Computed values

When the (0001) face of delta-Al3Ni2 (14.7-Å-thick slab) is calculated with PBE+D2, the E_vac − E_F is 4.32 eV.
We ran PBEsol on the (11-20) face of PbGe3 [P3m1] (10.5-Å-thick slab) and found that its E_vac − E_F is 4.43 eV.
When the (0 0 1) face of Co2Cu [P2/m] (6.1-Å-thick slab) is calculated with PBE, the E_vac − E_F is 4.87 eV.
When the (1 1 1) face of W (21.1-Å-thick slab) is calculated with PBE, the E_vac − E_F is 4.19 eV. Experimentally, it has a work function of 4.45 eV (bcc, single crystal, (111) face, contact potential difference).
We ran LDA on S substituting for Cl in a sheet of YCl (25% S) (remark: doubtful: this method may have relaxed the cell to another structure than the given one) and found that its E_vac − E_F is 4.32 eV.
When the (010) surface of TiCoSi [Pnma] (5.5 Å film) is calculated with LDA, the E_vac − E_F is 4.45 eV.
We ran PBEsol on the (0 1 0) face of WPtNi [Imm2] (7.5-Å-thick slab) and found that its E_vac − E_F is 5.05 eV.
We ran PBE on the (001) surface of SrSi2 [P4332] (8.1 Å film) and found that its E_vac − E_F is 3.58 eV.